First-principles data

[PBEsol] Sn2PbSiO8 (Imm2, orthorhombic), on the lattice of Sn2GeSiO8: mean nearest-neighbour (NN) spacing = 1.852 Å, mean bond length between the Pb site and its 6 nearest neighbours = 2.071 Å
[r2SCAN] Sr2Pt3Sn (R-3m), on the lattice of Sr2Rh3Sn: mean nearest-neighbour (NN) spacing = 2.853 Å, mean bond length between the Pt site and its 12 nearest neighbours = 3.040 Å
[r2SCAN] Ag2ScBO4 (I-4, tetragonal), +2.4% shear strain between [100] and [001]: mean nearest-neighbour (NN) spacing = 1.765 Å, shortest bond length from B to its first coordination sphere = 1.483 Å, longest B–neighbour distance in the first coordination sphere = 1.484 Å
[PBEsol] alpha-AgGaO2 (R-3m, rhombohedral), +2.25% shear strain between [1-100] and [11-20]: mean nearest-neighbour (NN) spacing = 2.009 Å, shortest bond length from Ag to its first coordination sphere = 2.084 Å, longest Ag–neighbour distance in the first coordination sphere = 2.084 Å